{"formula": "In2GaN3", "sg": "P31m", "xc": "DFT (r2SCAN)", "remark": "doubtful", "193 nm extinction coefficient": 0.964}
{"formula": "NaCuTiF6", "sg": "P312", "xc": "DFT (r2SCAN)", "remark": "doubtful: two programs disagree under PBEsol", "193 nm extinction coefficient": 0.616}
{"formula": "ordered Sc0.375Ga0.625N", "sg": "I-4m2", "xc": "DFT-PBEsol", "193 nm extinction coefficient": 2.090, "n_avg (long-wavelength limit, mean over directions)": 2.554, "signed birefringence (nε − nω)": 0.009}
{"formula": "FeNiTi2O6", "sg": "R3", "xc": "DFT (r2SCAN)", "remark": "doubtful: two programs disagree under PBEsol", "193 nm extinction coefficient": 1.460}
{"formula": "graphite (carbon)", "sg": "P63/mmc", "case": "substitutional Co dopant (site 1 of 2), 3.57% Co doping", "xc": "rev-vdW-DF2", "remark": "doubtful", "193 nm extinction coefficient": 0.764}
{"formula": "InGaTe3", "sg": "Cmc21", "xc": "HSE06+D3(BJ)", "remark": "doubtful", "193 nm extinction coefficient": 2.424}
{"formula": "In2Ga2Te3S3", "sg": "Cm", "xc": "HSEsol", "remark": "doubtful", "193 nm extinction coefficient": 2.301}
{"formula": "hexagonal gallium nitride", "xc": "mBJ", "remark": "doubtful", "193 nm extinction coefficient": 0.406}
{"formula": "perovskite potassium tantalate", "case": "As-for-Ta substitution, 25% As doping", "xc": "DFT (r2SCAN)", "remark": "doubtful: two programs disagree under PBEsol", "193 nm extinction coefficient": 1.448}
{"formula": "ordered Cs0.5Rb0.5ICl6", "sg": "R-3m", "xc": "DFT-PBEsol", "193 nm extinction coefficient": 0.001, "n_avg (long-wavelength limit, mean over directions)": 2.077}
{"formula": "rocksalt cadmium telluride", "sg": "Fm-3m", "xc": "DFT-PBEsol", "remark": "doubtful: two programs disagree under PBEsol", "193 nm extinction coefficient": 1.901}
{"formula": "ordered Cd0.2Hg0.2Mg0.3Zn0.3Se", "sg": "Pm", "xc": "hybrid DFT (HSE06)", "remark": "doubtful", "193 nm extinction coefficient": 2.002}
{"formula": "Na3TeF", "sg": "Pm-3m", "xc": "MS-PBEl", "remark": "doubtful", "193 nm extinction coefficient": 1.627}
{"formula": "B2 PtAl", "sg": "Pm-3m", "xc": "LAK", "193 nm extinction coefficient": 1.503}
{"formula": "Ni3Ag5Au4In4", "sg": "P-43m", "xc": "DFT (r2SCAN)", "remark": "doubtful", "193 nm extinction coefficient": 1.549}
{"formula": "ZrTiO4", "sg": "Pmc21", "xc": "DFT (r2SCAN)", "remark": "doubtful: two programs disagree under PBEsol", "193 nm extinction coefficient": 1.123}
{"formula": "ilmenite NiTiO3", "sg": "R-3", "xc": "DFT (r2SCAN)", "remark": "doubtful: two programs disagree under PBEsol", "193 nm extinction coefficient": 1.677}
{"formula": "ordered Si0.5Ge0.5O2", "sg": "I-4", "xc": "DFT (r2SCAN)", "remark": "doubtful: two programs disagree under PBEsol", "193 nm extinction coefficient": 0.067}
{"formula": "SrY2F8", "sg": "C2/m", "xc": "HSE06+BSE", "193 nm extinction coefficient": 0.000}
{"formula": "Yb6O6Se2S", "sg": "P-31m", "xc": "DFT-PBEsol", "193 nm extinction coefficient": 1.583, "n_avg (long-wavelength limit, mean over directions)": 2.341, "signed birefringence (nε − nω)": -0.021}